Simulation summary

| formula | symmetry | theory | volume-normalised absorption cross-section of a small spherical particle in water over 400–700 nm [μm²/μm³] | volume-normalised absorption cross-section of a small spherical particle in water over 700–1350 nm [μm²/μm³] |
|---|---|---|---|---|
| SrPtZn2Ge | #44 | r2SCAN | 25 | 6.5 |
| HfTi2Ni9 | #123 | r2SCAN | 7.4 | 1.6 |
| Al | #213 | r2SCAN | 1.9 | 0.49 |
| Sc2MgAg3 | #164 | r2SCAN | 29 | 7.4 |
| Zn4InAs3 | #166 | r2SCAN | 6.4 | 1.9 |
| SrNiAgGe | #129 | r2SCAN | 32 | 6.8 |
| CuAgZnGa | P4mm | r2SCAN | 9.9 | 2.8 |
| La2Te5 | #63 | r2SCAN+rVV10 | 22 | 4.2 |